Simulation summary

The recoil ejection of H from the surface of Si(100)-(2×1), with one H on each dimer atom, then modified (added HF: 1.7 per nm²) (kick along the outward normal to the H atom, which has 1 H-Si bond to the surface and is outermost, 1.18 nm² cell at 0 K, one trajectory after a recoil of 3.699 eV) was studied in r2SCAN molecular dynamics, where its magnetic moment within the H's atomic spheres (at 2.14 fs) equals 0.00 μB, its magnetic moment within the H's atomic spheres (at 4.97 fs) equals 0.00 μB, its magnetic moment within the H's atomic spheres (at 9.26 fs) equals 0.32 μB and its magnetic moment within the H's atomic spheres (at 15.42 fs) equals 0.36 μB.